Crystal	Symmetry	System	Theory	Remark	Result	experimental value
monoclinic PdNb<sub>2</sub>S<sub>4</sub>Se<sub>2</sub>	C2/m, no. 12	-	r2SCAN+D3(BJ)	-	lattice parameter a 12.14 Å; lattice constant b 3.301 Å; cell length c 9.953 Å; ρ<sub>calc</sub> 5.304 g/cm3; mean NN distance 2.425 Å; angle β between the conventional lattice vectors a and c 114.8 deg	-
Mo3S3Se2Te	Cm	-	r2SCAN+D3(BJ)	-	lattice parameter a 16.94 Å; lattice constant b 3.275 Å; cell length c 6.783 Å; ρ<sub>calc</sub> 6.154 g/cm3; mean NN distance 2.460 Å; angle β between the conventional lattice vectors a and c 106.2 deg	-
tetragonal LuTiAl<sub>6</sub>	P4/mmm, no. 123	-	r²SCAN	-	bulk resistivity at room temperature 11.5 micro-ohm cm	-
V3SnN	Pm-3m	-	HSE	-	lowest ω<sub>opt</sub>(Γ) (< 0 if imaginary) 173.5 1/cm	-
rhombohedral CrRu<sub>2</sub>Si	R-3m, no. 166	-	PBEsol+DMFT	-	largest screened d-shell local moment in the paramagnetic phase 2.332 Bohr magnetons; highest instantaneous on-site magnetic moment of the d electrons 2.780 Bohr magnetons	-
In2BNSb2	Cm	-	SCAN+rVV10	-	formation energy per atom 0.09 eV per atom	-
rhombohedral MnTiF<sub>6</sub> (manganese fluorotitanate)	R-3, no. 148	-	B3PW91	-	highest spin moment of any atom 4.646 Bohr magnetons	-
cubic NaCaCdSb	F-43m, no. 216	-	PET-OMAD-S (machine-learned potential)	without LO-TO splitting	maximum zone-center phonon frequency (no LO-TO splitting) 168 1/cm	-
orthorhombic NaIn<sub>2</sub>I<sub>3</sub>	Immm, no. 71	-	GGA-PBEsol	-	volume per atom 37.6 Å^3/atom	-
RhCuAl6	Cmmm	-	LDA	-	density of electronic states g(E) within roughly 0.2 eV on either side of the Fermi level 0.384 states/eV per atom	-
cubic ScWV<sub>4</sub>	F-43m, no. 216	-	optB88-vdW	-	computed electronic band gap 0.00 eV	-
orthorhombic Li<sub>6</sub>BiSb	Pmmn, no. 59	2 + 2 superlattice	PET-MAD-S 1.6 (machine-learned potential)	-	formation energy per atom -0.68 eV per atom	-
tetragonal CoNi<sub>2</sub>	I4/mmm, no. 139	-	r²SCAN	without LO-TO splitting	maximum zone-center phonon frequency (no LO-TO splitting) 288 1/cm	-
monoclinic Cd<sub>6</sub>SSe<sub>5</sub>	C2/m, no. 12	-	GGA-PBEsol	-	ρ<sub>calc</sub> 6.979 g/cm3; mean NN distance 2.758 Å; lattice parameter a 6.852 Å; lattice constant b 11.86 Å; cell length c 6.844 Å; angle β between the conventional lattice vectors a and c 109.6 deg	-
W4Si3Ge5	Imm2	-	optB88-vdW	-	density of electronic states g(E) within roughly 0.4 eV on either side of the Fermi level 0.239 states/eV per atom	-
trigonal Mg<sub>2</sub>SiO<sub>4</sub> (dimagnesium silicate)	P-3m1, no. 164	+1% biaxial strain in the (0001) plane	GGA-PBEsol	-	lowest ω<sub>opt</sub>(Γ) (< 0 if imaginary) 149.1 1/cm; isotropic average of the lattice thermal conductivity tensor at 300 K 6.733 W m-1 K-1; κ<sub>L</sub> perpendicular to c at 300 K 4.456 W m-1 K-1; κ<sub>L</sub> along the c axis at 300 K 11.29 W m-1 K-1; isotropic average of the lattice thermal conductivity tensor at 300 K in the absence of isotopic disorder 6.838 W m-1 K-1	unstrained Mg2SiO4 (forsterite, Pnma): thermal conductivity = 5.573 W/(m K), thermal conductivity = 5.1 W/(m K) (average value), thermal conductivity = 3 W/(m K) (ceramic, approximate typical value)
rhombohedral Ba<sub>2</sub>AuP	R3m, no. 160	-	mBJ	-	computed direct band gap 1.584 eV	-
hexagonal PtZn<sub>3</sub>	P6<sub>3</sub>/mmc, no. 194	-	HSE12s	-	lowest ω<sub>opt</sub>(Γ) (< 0 if imaginary) 70.78 1/cm	-
fluorite-type nickel disilicide	-	+3.6% biaxial strain in the (111) plane, other dimensions held	MACE-MPA-0 (machine-learned potential)	-	E<sub>strained</sub> − E<sub>unstrained</sub> 33.29 meV per atom; half-trace of the in-plane stress tensor (compression negative) 9.971 GPa	-
orthorhombic BaMgSO	Cmcm, no. 63	-	CHGNet 0.3.0 (machine-learned potential)	-	volume per atom 21.0 Å^3/atom	-
orthorhombic In<sub>2</sub>Al<sub>3</sub>As<sub>3</sub>Bi<sub>2</sub>	Imm2, no. 44	-	GGA-PBEsol	without LO-TO splitting	maximum zone-center phonon frequency (no LO-TO splitting) 332 1/cm	-
cubic MgTiAuAg	F-43m, no. 216	-	GGA-PBEsol	-	elastic constant C<sub>44</sub> 76.61 GPa; ħω_p (directional average) 3.638 eV; direction-averaged resistivity scaling figure of merit (ρ<sub>0λ</sub>) 15.33 10⁻¹⁶ Ω m²; Voigt-Reuss-Hill Poisson ratio ν<sub>VRH</sub> 0.339; polycrystalline longitudinal elastic wave velocity v<sub>l</sub> 4.339 km s⁻¹; shear sound speed (polycrystalline) 2.144 km s⁻¹	-
orthorhombic InScO<sub>3</sub>	Imma, no. 74	-	DD-RSH-CAM	-	computed direct band gap 4.085 eV	-
In2C	P63/mmc	-	r²SCAN	-	ρ<sub>calc</sub> 7.072 g/cm3; mean NN distance 2.370 Å; lattice parameter a 3.534 Å; cell length c 10.49 Å; average of the 3 shortest interatomic distances from the In site 2.370 Å	-